## In_Al near the a-Al2O3/a-InGa3Zn2O8 interface, 4.8 Å deep in the a-Al2O3 layer measured from interface 2, bonded to 5 O
DFT-r2SCAN results
remark: one site in one model; shallow levels aren't counted
thermodynamically stable charge state for all Fermi levels in the gap of amorphous InGa3Zn2O8: 0.00 e